Q: What does GAM give for orthorhombic copper germanium selenide?
A: The density of states within about 0.4 eV of the Fermi level is 0.171 states/eV per atom.

Q: What does DFT-LDA give for a neutral Sr-on-Mg antisite in Sr3MgAl8 in R3m (48-atom cell)?
A: The density of states within about 0.4 eV of the Fermi level is 0.549 states/eV per atom.